First-principles data

single gas-phase pair of neutral Ti and Xe atoms, zero of energy at infinitely separated atoms, lowest electronic state obtained | scalar-relativistic CCSD(T) (remark: not checked against measurements) | potential energy of interaction with the atoms 0.9 Å apart 278.6 eV | potential energy of interaction with the atoms 1 Å apart 189.6 eV | potential energy of interaction with the atoms 1.1 Å apart 128.1 eV | potential energy of interaction with the atoms 1.2 Å apart 87.15 eV | potential energy of interaction with the atoms 1.3 Å apart 61.22 eV | potential energy of interaction with the atoms 1.4 Å apart 43.25 eV
single gas-phase pair of neutral Zr and Cd atoms, zero of energy at infinitely separated atoms, lowest electronic state obtained | scalar-relativistic r2SCAN (remark: not checked against measurements) | potential energy of interaction with the atoms 0.3 Å apart 11273.7 eV | potential energy of interaction with the atoms 0.35 Å apart 7742.6 eV | potential energy of interaction with the atoms 0.4 Å apart 5373.5 eV | potential energy of interaction with the atoms 0.45 Å apart 3801.9 eV | potential energy of interaction with the atoms 0.5 Å apart 2782.9 eV | potential energy of interaction with the atoms 0.6 Å apart 1599.5 eV